[r2SCAN with HSE06's shift] a-Si–B–O–N (22.9 at.% Si, 15.3 at.% B, 48.2 at.% O and 13.6 at.% N) (remark: a learned potential made the glass): calculated E_g (Tauc) = 5.85 eV, n(633 nm) = 1.578
[r2SCAN+rVV10] amorphous Te30Sb29Ge21Ag20 (remark: a learned potential made the glass): density ρ = 6.428 g/cm^3, E = 35.7 GPa, CN_avg = 4.13, bond length (mean) = 2.801 Å, energy of formation from the elements = 0.0725 eV/atom
[r2SCAN with HSE06's shift] amorphous HfO2-TeO2 (molar ratio 32:68) (remark: a learned potential made the glass): calculated E_g (Tauc) = 3.64 eV, n(633 nm) = 2.088
[r2SCAN+rVV10] amorphous Ge38Te62 (remark: a learned potential made the glass): density ρ = 5.413 g/cm^3, E = 22.2 GPa, CN_avg = 2.75, bond length (mean) = 2.692 Å, energy of formation from the elements = 0.0589 eV/atom
[r2SCAN+rVV10] amorphous Se55Sb26P12Ge7 (remark: a learned potential made the glass): density ρ = 4.679 g/cm^3, E = 18.7 GPa, CN_avg = 2.58, bond length (mean) = 2.520 Å, energy of formation from the elements = -0.133 eV/atom
[r²SCAN] amorphous Ti38Zr33La29 oxide (remark: a learned potential made the glass): zero-frequency dielectric constant = 23.9
[HSE] amorphous SiO2-Al2O3-SrO-Y2O3 (molar ratio 51.9:21.5:21.5:5.1) (remark: a learned potential made the glass): calculated band gap (tail states included) = 5.49 eV
[r²SCAN] Co56B24P11Hf9 glass (remark: a learned potential made the glass): density ρ = 8.847 g/cm^3, bond length (mean) = 2.422 Å, energy of formation from the elements = -0.239 eV/atom
[r2SCAN with HSE06's shift] amorphous In2O3-Ga2O3-ZnO (31 mol% In2O3 and 27.8 mol% Ga2O3, balance ZnO) (remark: a learned potential made the glass): n(633 nm) = 2.067
[r2SCAN+rVV10] amorphous B11C40H49 (density 1.324 g/cm³) (remark: a learned potential made the glass): E = 37.5 GPa, CN_avg = 3.50, bond length (mean) = 1.529 Å, energy of formation from the elements = 0.0381 eV/atom, calculated pressure = 0.70 GPa
[r²SCAN] Zr67Cu33 glass (remark: a learned potential made the glass): density ρ = 7.029 g/cm^3, CN_avg = 12.2, bond length (mean) = 3.016 Å, energy of formation from the elements = -0.00368 eV/atom
[r²SCAN] Fe56B24Zr20 glass (remark: a learned potential made the glass): density ρ = 7.011 g/cm^3, CN_avg = 11.8, bond length (mean) = 2.579 Å, energy of formation from the elements = -0.0794 eV/atom